DFT results

HSE predicts that interstitial O near the interface of amorphous HfO2 on amorphous Al2O3 (3.1 Å into the amorphous HfO2 from interface 1, bonded to 2 Hf + 1 O at charge +2, bonded to 3 Hf at charge -2) (remark: one site in one model; includes a wider rearrangement of the stack; the defect moves or rebonds away from this site; not converged with the cell's size; this method missed its lab check) has a defect effective U parameter centered on charge state +1 of -0.40 eV, a defect effective U parameter centered on charge state 0 of 1.33 eV and a defect effective U parameter centered on charge state -1 of -0.76 eV.

HSE06 (relaxed in HSE06) gives interstitial O in amorphous In-Ga-Zn oxide (In:Ga:Zn = 3:1:2) (at a site where it rests at charge 0 as a peroxide ion, with O bonded to Zn at 1.93 Å, In at 2.44 Å, and O bonded to In at 2.27 Å, In at 2.31 Å, In at 2.32 Å) (remark: a learned potential made the glass; not checked against measurements, and a related check on crystals missed; one site in one model; includes a lasting rearrangement of the glass; a lower form of another sort isn't counted) a U_eff of -0.93 eV.

HSE predicts that C interstitial near the interface of SiO2 on both c-plane faces of 4H-SiC (model no. 3) (a-SiO2/4H-SiC(000-1) (C face), interface 2, 0.6 Å into the a-SiO2, q = +2: 1 C + 1 O neighbours, q = -2: 1 C + 1 H + 1 O + 1 Si neighbours) (remark: one site in one model; includes a wider rearrangement of the stack; this method missed its lab check) has a defect effective U parameter centered on charge state +1 of -0.65 eV.

TASK gives interstitial O near the a-Al2O3/a-SiO2 interface (in amorphous Al2O3, 2.0 Å away from interface 1, relaxed coordination 1 × Al + 1 × O in charge state +1 and 3 × Al in charge state -2) (remark: one site in one model; includes a wider rearrangement of the stack; not converged with the cell's size; its depth differs with its charge; the same calculation in HSE06 missed its lab check) a defect effective U parameter centered on charge state 0 of 0.63 eV and a defect effective U parameter centered on charge state -1 of 0.30 eV.

HISS gives H_i near the interface between amorphous SiO2 and β-Ga2O3(010) (on the a-SiO2 side, 1.6 Å from interface 2, bonds: 1 O at charge +1, 1 Ga at charge -1) (remark: one site in one model; the H stays a proton, with its electrons on the stack's own atoms; its depth differs with its charge; the same calculation in HSE06 missed its lab check) a defect effective U parameter centered on charge state 0 of -1.61 eV.

r²SCAN gives O_i near the interface between amorphous Al2O3 and β-Ga2O3(-201) (0.7 Å into the β-Ga2O3 from interface 1, bonded to 3 Ga at charge +1, bonded to 3 Ga at charge -2) (remark: one site in one model; the defect moves or rebonds away from this site; its depth differs with its charge; the same calculation in HSE06 missed its lab check) a defect effective U parameter centered on charge state 0 of 2.13 eV.

HSE predicts that an O vacancy near the interface of Al2O3 on Ga-terminated GaAs(001) (0.1 Å into the amorphous Al2O3 from interface 2, the lower cation-terminated (001) face of GaAs against Al2O3, at a site bonded to 1 Al + 2 Ga) (remark: one site in one model; a lower structure may be missing; this method missed its lab check) has a defect effective U parameter centered on charge state +1 of -0.97 eV.

TASK predicts that interstitial Cu near the interface of SiO2 on Si3N4 (0.5 Å into the amorphous SiO2 from interface 2, bonded to 2 N + 2 O at charge +2, bonded to 1 N + 1 O + 2 Si at charge -1) (remark: one site in one model; not converged with the cell's size; its depth differs with its charge; the same calculation in HSE06 missed its lab check) has a defect effective U parameter centered on charge state 0 of 0.37 eV.

HSE06 (relaxed in HSE06) gives O interstitial defect in amorphous Ga2O3 (site where the 0 charge state forms a peroxide anion, each O coordinated to two Ga, at 1.95 and 1.97 Å for one O and 1.91 and 2.03 Å for the other) (remark: a learned potential made the glass; not checked against measurements, and a related check on crystals missed; one site in one model; includes a lasting rearrangement of the glass) a U_eff of -0.71 eV.

HSE predicts that interstitial O near the interface of amorphous ZrO2 on amorphous Al2O3 (5.1 Å into the amorphous Al2O3 from interface 2, bonded to 2 O at charge +2, bonded to 3 Al at charge -2) (remark: one site in one model; the defect moves or rebonds away from this site; not converged with the cell's size; this method missed its lab check) has a defect effective U parameter centered on charge state -1 of -0.61 eV.

TASK gives interstitial H near the interface of Al2O3 on Al0.25Ga0.75N(0001) (2.4 Å into the Al0.25Ga0.75N from interface 2, the N face, (000-1), of Al0.25Ga0.75N against Al2O3, bonded to 1 N at charge +1, bonded to 2 Al + 1 Ga at charge -1) (remark: one site in one model; the same calculation in HSE06 missed its lab check) a defect effective U parameter centered on charge state 0 of -2.88 eV.

HISS gives interstitial O near the a-Al2O3/a-In3GaZn2O8 interface (1.4 Å inside amorphous Al2O3 from interface 2, 1×Al + 2×O bonding in charge state +2, 3×Al + 1×In in charge state -2) (remark: one site in one model; includes a wider rearrangement of the stack; the same calculation in HSE06 missed its lab check) a defect effective U parameter centered on charge state -1 of -0.39 eV.

r²SCAN gives Hf-for-Si substitution near the HfO2/Si(001) interface (2.7 Å into the Si from interface 2, the lower (001) face of Si against HfO2, at a site bonded to 4 Si) (remark: one site in one model; not converged with the cell's size) a defect effective U parameter centered on charge state 0 of 1.25 eV.

TASK predicts that gallium on the aluminum site near the interface of a-Al2O3 on a-InGa3Zn2O8 (site in the amorphous Al2O3 film, 0.3 Å off interface 2, CN = 4 (O)) (remark: one site in one model; involves a charge at which the stack's own anions bond to each other; the same calculation in HSE06 missed its lab check) has a defect effective U parameter centered on charge state +1 of -0.14 eV.

r²SCAN gives interstitial O near the interface of amorphous Al2O3 on amorphous InGaZn4O7 (0.1 Å into the amorphous Al2O3 from interface 1, bonded to 2 O at charge +2, bonded to 2 Al + 3 Zn at charge -2) (remark: one site in one model; not converged with the cell's size; its depth differs with its charge; the same calculation in HSE06 missed its lab check) a defect effective U parameter centered on charge state +1 of -0.56 eV.

HISS gives O interstitial near the m-ZrO2(001)/a-SiO2 interface (3.6 Å into the monoclinic ZrO2 from interface 1, bonded to 1 O + 3 Zr at charge +2, bonded to 3 Zr at charge -2) (remark: one site in one model; includes a wider rearrangement of the stack; the defect moves or rebonds away from this site; its depth differs with its charge; the same calculation in HSE06 missed its lab check) a defect effective U parameter centered on charge state -1 of -2.24 eV.

HISS gives N on O's site in amorphous Ga-Zn oxide (Ga:Zn = 1:1) (mean over sites) (remark: a learned potential made the glass; not checked against measurements, and a related check on crystals missed; a single hole may be bound too weakly) a U_eff of 0.64 eV.

TASK predicts that a missing Si atom close to the Al2O3/Si(001) heterointerface (4-fold Si-coordinated site in Si, 8.6 Å away from interface 1, where the upper Si(001) face meets Al2O3) (remark: one site in one model; a nearby site is lower; a lower state of another sort isn't counted; the defect moves or rebonds away from this site; the same calculation in HSE06 missed its lab check) has a defect effective U parameter centered on charge state 0 of 0.63 eV and a defect effective U parameter centered on charge state -1 of 0.40 eV.

HISS gives interstitial O near the a-HfO2/a-InGaZn4O7 interface (distance to interface 2 = 1.0 Å, in a-InGaZn4O7, CN(O) = 2 at q = +2, CN(Hf) = 2 and CN(Zn) = 1 at q = -2) (remark: one site in one model; the defect moves or rebonds away from this site; not converged with the cell's size; its depth differs with its charge; the same calculation in HSE06 missed its lab check) a defect effective U parameter centered on charge state 0 of 2.25 eV.

HSE gives N on O's site in amorphous In-Ga-Zn oxide (In:Ga:Zn = 1:4:1) (at an O site originally bonded to Ga at 1.85 Å, Ga at 1.91 Å, Ga at 2.01 Å) (remark: a learned potential made the glass; not checked against measurements, and a related check on crystals missed; a single hole may be bound too weakly; one site in one model; includes a lasting rearrangement of the glass) a U_eff of -0.89 eV.

HSE gives interstitial O near the interface of HfO2 on GaN(0001) (3.5 Å into the amorphous HfO2 from interface 1, the Ga face, (0001), of GaN against HfO2, bonded to 3 Hf + 1 O at charge 0, bonded to 4 Hf at charge -2) (remark: one site in one model; includes a wider rearrangement of the stack; not converged with the cell's size; this method missed its lab check) a defect effective U parameter centered on charge state -1 of -1.12 eV.

HSE gives V_Si near the interface of HfO2 over SiO2 on Si(110) (4-fold Si-coordinated site in Si, 2.8 Å away from interface 1, where the upper Si(110) face meets SiO2) (remark: one site in one model; includes a wider rearrangement of the stack; this method missed its lab check) a defect effective U parameter centered on charge state 0 of 1.73 eV.

r²SCAN predicts that interstitial O near the a-HfO2/a-InGaZnO4 interface (0.0 Å into a-HfO2 from interface 1, q = +2: 2 O neighbours, q = -2: 1 Ga + 1 Hf + 1 Zn neighbours) (remark: one site in one model; includes a wider rearrangement of the stack; the defect moves or rebonds away from this site; the same calculation in HSE06 missed its lab check) has a defect effective U parameter centered on charge state 0 of 1.66 eV.

HSE predicts that an N vacancy in the near-interface region of Si3N4 on polar-face Al0.25Ga0.75N (5.9 Å into the Al0.25Ga0.75N from interface 2 (N-face (000-1) Al0.25Ga0.75N against Si3N4), site bonded to 2 Al + 2 Ga) (remark: one site in one model; this method missed its lab check) has a defect effective U parameter centered on charge state 0 of 0.20 eV.

HSE predicts that an Al vacancy in the near-interface region of SiO2 on polar-face Al0.25Ga0.75N (Al0.25Ga0.75N (000-1) N-face against SiO2, interface 2, 1.4 Å into Al0.25Ga0.75N, site bonded to 4 N) (remark: one site in one model; the defect moves or rebonds away from this site; includes a wider rearrangement of the stack; not converged with the cell's size; this method missed its lab check) has a defect effective U parameter centered on charge state +3 of 1.44 eV, a defect effective U parameter centered on charge state +2 of 0.10 eV and a defect effective U parameter centered on charge state +1 of 0.62 eV.

TASK predicts that O vacancy near the amorphous La2O3/amorphous HfO2 interface (site in the amorphous La2O3 film, 4.5 Å off interface 2, CN = 4 (La)) (remark: one site in one model; not converged with the cell's size; a lower structure may be missing; the same calculation in HSE06 missed its lab check) has a defect effective U parameter centered on charge state +1 of 1.33 eV.

HSE predicts that amorphous indium gallium zinc oxide (In:Ga:Zn = 4:1:1 in atomic ratio) with interstitial oxygen (site whose q = 0 relaxed structure is a peroxide, In–O distances 2.15 and 2.37 Å to one O and 2.15, 2.28 and 2.38 Å to its partner) (remark: a learned potential made the glass; not checked against measurements, and a related check on crystals missed; a single hole may be bound too weakly; one site in one model; includes a lasting rearrangement of the glass) has a U_eff of -0.55 eV.

TASK gives an As vacancy near the interface of pseudomorphic In0.5Al0.5As on In0.5Ga0.5As(001) (5.1 Å into the In0.5Al0.5As from interface 1, at a site bonded to 2 Al + 2 In) (remark: one site in one model; the same calculation in HSE06 missed its lab check) a defect effective U parameter centered on charge state 0 of -0.25 eV.

HSE gives interstitial O near the interface of amorphous SiO2 on amorphous InGaZnO4 (model 2) (1.1 Å into the amorphous SiO2 from interface 2, bonded to 1 In + 1 O at charge +1, bonded to 3 In at charge -2) (remark: one site in one model; includes a wider rearrangement of the stack; the defect moves or rebonds away from this site; not converged with the cell's size; its depth differs with its charge; this method missed its lab check) a defect effective U parameter centered on charge state 0 of 1.14 eV.

HSE predicts that hafnium on the indium site near the interface of a-HfO2 on a-In2O3 (site in the amorphous In2O3 film, 3.0 Å off interface 1, CN = 6 (O)) (remark: one site in one model; includes a wider rearrangement of the stack; involves a charge at which the stack's own anions bond to each other; not converged with the cell's size) has a defect effective U parameter centered on charge state +2 of -1.12 eV.

TASK predicts that a Ga vacancy near the interface of pseudomorphic Al0.25Ga0.75N on GaN(0001) (1.0 Å into the Al0.25Ga0.75N from interface 2, the N face, (000-1), of GaN against Al0.25Ga0.75N, at a site bonded to 4 N) (remark: one site in one model; the defect moves or rebonds away from this site; not converged with the cell's size; the same calculation in HSE06 missed its lab check) has a defect effective U parameter centered on charge state +3 of 1.02 eV.

HSE gives interstitial hydrogen near the interface between Si2N2O and Si(001) (0.8 Å deep in the amorphous Si2N2O measured from interface #1, number of Si bonds 1 for charge +1 e and 1 for charge -1 e) (remark: one site in one model; includes a wider rearrangement of the stack; this method missed its lab check) a defect effective U parameter centered on charge state 0 of 0.27 eV.